When orthorhombic Rb2PdAs2 (Cmcm) is calculated with r2SCAN+rVV10, the frequency of the softest optical mode at the Brillouin-zone center is 47 cm⁻¹ and the highest zone-centre phonon wavenumber with the longitudinal-optical (LO) correction is 288 cm⁻¹.
When orthorhombic ZnZrNI3 (Pmmn) is calculated with r2SCAN+rVV10, the smallest splitting between the lowest and next conduction bands near the conduction band minimum is 1.67 eV, the minimum VB1–VB2 splitting over states near the VBM is 0.00 eV, the magnitude of the exchange splitting of the conduction band edge is 0.00 eV, the abs(Ev↑ − Ev↓) is 0.00 eV and the mean conduction-band effective mass parallel to the layers is 0.30 m0.
When orthorhombic HfSnS3 (Pnma) (gap: G0W0, wavelength: 589, thickness: 500) is calculated with an independent-particle absorption spectrum (r2SCAN, shifted to G0W0's gap), the calculated absorption onset offset E_onset − Eg is 0.47 eV, the refractive index at 589 nm is 2.91 and the Δn(589 nm) is 0.142.
We ran Boltzmann equation in PET-MAD, on a structure that the potential relaxed and DFT didn't on rhombohedral RhBO3 (R-3c) (temperature: 300) and found that its average κL at 300 K (MLIP, BTE) is 52.23 W/m-K, its largest principal value of the lattice thermal conductivity tensor at 300 K (machine learning interatomic potential, phonon BTE) is 54.62 W/m-K, its lattice thermal conductivity along the least conductive direction at 300 K (BTE, machine-learned potential) is 47.44 W/m-K, its ratio of κL along the most conductive direction to that along the least conductive at 300 K (Boltzmann transport, ML interatomic potential) is 1.15, its MLIP-BTE average κ_lat at 300 K with no isotope scattering is 52.43 W/m-K and its mean relative phonon linewidth at 300 K (BTE, machine-learning potential) is 0.6 %.